First-principles data

LaCuAu2 [I4/mmm] | hybrid DFT (HSE06) | energy of formation: -0.47 eV/atom
Be3Zn2SeTe4 [R3m], under uniaxial strain of -1.5% in the [11-20] direction | DFT (r2SCAN) | energy relative to the unstrained cell: 1.564 meV/atom | uniaxial stress, positive in tension: -1.420 GPa
Ga4Te3Se [Pm] | DFT (LDA) (remark: doubtful: the gap is so narrow that the bands may be crossed or inverted) | calculated smallest direct gap: 0.323 eV
RbNaZnSe2 [I-4m2] | PET-OMat-S (machine-learned potential) (remark: without LO-TO splitting) | top optical phonon: 268 cm-1
Ga2AlN2As [P3m1], at 2 GPa | DFT (r2SCAN) | volume: 14.1 Å³/atom
Rb2AgAuTe2 [P-6m2] | N12 (remark: without LO-TO splitting) | top optical phonon: 139 cm-1
rock-salt YP [Fm-3m] | BEEF-vdW | calculated band gap: 0.00 eV; vs measured: band gap 1.0 eV
Zr7Mo [P4/mmm] | DFT-PBEsol | lowest optical phonon at the zone centre (negative if imaginary): 18.52 cm⁻¹
Sn2Si3C4Ge [R3m], at 6 GPa | DFT (r2SCAN) (remark: without LO-TO splitting) | top optical phonon: 845 cm-1
ZrNi6P4 [P-6m2] | SevenNet-l3i5 (machine-learned potential) | elastic constant C44: 44.90 GPa | Poisson's ratio (Hill average): 0.386 | longitudinal speed of sound in a polycrystal: 6.199 km/s | transverse speed of sound in a polycrystal: 2.673 km/s | elastic Debye temperature: 392.2 K
ZnPbP2 [I-42d] | vdW-DF2 | lowest optical phonon at the zone centre (negative if imaginary): 57.85 cm⁻¹
Mg2ScPd3 [P4/mmm], under uniaxial strain of +3% in the [110] direction | hybrid DFT (HSE06) | density of states within about 0.2 eV of the Fermi level: 0.270 states/eV per atom | uniaxial stress, positive in tension: 4.729 GPa